Within r²SCAN+rVV10, ZnSnWSe5 in C2 is found to have a crystal density of 6.71 g/cm³, a decomposition energy (negative if stable) of 63 meV per atom and a cohesive energy of 3.92 eV per atom.
Within r²SCAN+rVV10, monoclinic Ni$_3$Ga$_2$Sb$_4$ in C2/m is found to have a crystal density of 7.94 g/cm³, a decomposition energy (negative if stable) of 39 meV per atom and a cohesive energy of 3.79 eV per atom.
Within r²SCAN+U+rVV10, triclinic CuMn$_2$WO$_6$ in P1 is found to have a crystal density of 6.73 g/cm³.
trigonal TiFeAs$_2$ in P$\bar{3}$m1 was studied in r²SCAN, where its crystal density equals 6.35 g/cm³, its decomposition energy (negative if stable) equals 13 meV per atom, its cohesive energy equals 4.34 eV per atom and its N(E$_F$) equals 0.48 per eV per atom.
monoclinic Cd$_7$CoCr$_{22}$S$_{40}$ in Cm was studied in r²SCAN, where its crystal density equals 4.11 g/cm³ and its cohesive energy equals 3.94 eV per atom.
Measurements on Be3N2 (Ia-3) find a density of 2.71 g/cm³ (printed as specific gravity). trigonal Be$_3$N$_2$ in P$\bar{3}$m1 was studied in r²SCAN, where its crystal density equals 2.89 g/cm³, its decomposition energy (negative if stable) equals 229 meV per atom and its cohesive energy equals 5.19 eV per atom.
Within r²SCAN, orthorhombic Ta$_{30}$Ir$_7$Cu$_3$ in Pmmm is found to have a crystal density of 17.15 g/cm³, a cohesive energy of 7.85 eV per atom and a N(E$_F$) of 0.72 per eV per atom.
Li3Mn4CuP4 in P-42m was studied in r²SCAN, where its crystal density equals 3.77 g/cm³, its decomposition energy (negative if stable) equals 14 meV per atom and its cohesive energy equals 3.58 eV per atom.
hexagonal Re$_3$Tc$_3$MnB$_3$ in P6$_3$mc was studied in r²SCAN, where its crystal density equals 13.47 g/cm³, its decomposition energy (negative if stable) equals 2 meV per atom, its cohesive energy equals 6.63 eV per atom and its N(E$_F$) equals 0.48 per eV per atom.
Within r²SCAN+rVV10, monoclinic BiNbO$_3$ in P2$_1$/c is found to have a crystal density of 7.71 g/cm³, a decomposition energy (negative if stable) of 124 meV per atom, a cohesive energy of 5.76 eV per atom and a N(E$_F$) of 0.06 per eV per atom.
rhombohedral BeAl$_2$Sn$_2$N$_4$ in R$\bar{3}$m was studied in r²SCAN+rVV10, where its crystal density equals 4.60 g/cm³, its decomposition energy (negative if stable) equals 279 meV per atom and its cohesive energy equals 4.87 eV per atom.
Within r²SCAN, monoclinic Ca$_3$Ag$_4$Si$_3$ in Cm is found to have a crystal density of 5.21 g/cm³, a cohesive energy of 3.55 eV per atom and a N(E$_F$) of 0.217 per eV per atom.
orthorhombic LiSm$_2$YTe$_5$ in Immm was studied in r²SCAN, where its crystal density equals 4.97 g/cm³ and its decomposition energy (negative if stable) equals 222 meV per atom.
Within r²SCAN+U, Zn2Ni2O5 in C2/m is found to have a crystal density of 6.06 g/cm³ and a decomposition energy (negative if stable) of 101 meV per atom.
Within r²SCAN+rVV10, monoclinic SrSnTa$_2$O$_8$ in C2/c (ISPIN = 1) is found to have a crystal density of 7.66 g/cm³ and a cohesive energy of 6.70 eV per atom.
Within r²SCAN, trigonal FeGe$_4$As in P3m1 is found to have a crystal density of 5.16 g/cm³, a decomposition energy (negative if stable) of 181 meV per atom, a cohesive energy of 3.70 eV per atom and a N(E$_F$) of 0.05 per eV per atom.